Simulation summary

DD-r²SCANH predicts that Ba₄SiGe₃N₈ [P4̄, tetragonal] has a computed band gap of 3.95 eV.